crystal & case & functional & remark & harmonic free energy of adsorption at 10 Pa (200 °C) [eV] & harmonic free energy of adsorption at 10 Pa (300 °C) [eV] & harmonic free energy of adsorption at 10 Pa (400 °C) [eV] \\
\hline
PH$_3$* on Al/Cu-terminated η2-CuAl(001), Miller indices in the b < c < a setting & - & RPBE//rev-vdW-DF2 & the same calculation in rev-vdW-DF2 missed its lab check on binding energies & 0.84 & 1.05 & 1.26 \\
Ru(Me-amd)2(CO)2 adsorbed on Al/Ru-terminated RuAl(110) & Me-amd: N,N'-dimethylacetamidinate & rev-vdW-DF2 & this method missed its lab check on binding energies; some starts fell apart, so it may be short-lived & -2.22 & -1.78 & -1.34 \\
cyclo-[CH(SiH$_3$)CHCHCHCH] on Si-terminated Mo$_5$Si$_3$(110) & - & r²SCAN+rVV10//rev-vdW-DF2 & the same calculation in rev-vdW-DF2 missed its lab check on binding energies; some starts fell apart, so it may be short-lived & -0.49 & -0.17 & 0.14 \\
AlH2I adsorbed on Al-terminated NiAl(100) & - & optB88-vdW//rev-vdW-DF2 & the same calculation in rev-vdW-DF2 missed its lab check on binding energies & -1.46 & -1.19 & -0.93 \\